First-principles data

## Al<sub>2</sub>S<sub>3</sub> (space group C2/m, monoclinic), (1 0 0)-oriented surface, film thickness 22.3 Å
r2SCAN meta-GGA results
E<sub>surf</sub>: 0.23 J/m2

## MgTe (space group Pmmn, orthorhombic), (0 1 0)-oriented surface, film thickness 14.0 Å
HSE06 hybrid DFT results
conduction band minimum below the vacuum level: 3.05 eV

## BiMg<sub>3</sub>Pt<sub>12</sub> (space group P4/mmm, tetragonal), neutral Pt vacancy (site 1 of 5), 32-atom supercell, elemental reference states
HSE06 hybrid DFT results
remark: doubtful: it includes the strain energy of another functional's geometry
formation energy E<sub>f</sub>: 2.30 eV

## Cu<sub>7</sub>P (space group Fm-3m, cubic), neutral Cu vacancy (next to 10 Cu and 2 P), phosphorus-rich, 32 atoms/cell
DFT (PBEsol) results
formation energy E<sub>f</sub>: 0.74 eV

## B<sub>2</sub>Ta<sub>3</sub> (space group P4/mbm, tetragonal), Au incorporated on the Ta sublattice (12-fold site), 1/18 substitution
DFT (PBEsol) results
density of states N(E) averaged over approximately E<sub>F</sub> ± 0.4 eV: 0.296 states/eV per atom

## Zn2SnSe4 (space group P-42m), neutral Sn vacancy, 28-atom cell, from the pure elements
DFT (PBEsol) results
formation energy E<sub>f</sub>: 2.39 eV

## paolovite (Pd<sub>2</sub>Sn)
r2SCAN meta-GGA results
density of states N(E) averaged over approximately E<sub>F</sub> ± 0.4 eV: 0.326 states/eV per atom

## Mg<sub>6</sub>NSi<sub>2</sub> (space group Fm-3m, cubic)
DFT-LDA results
density of states N(E) averaged over approximately E<sub>F</sub> ± 0.4 eV: 0.350 states/eV per atom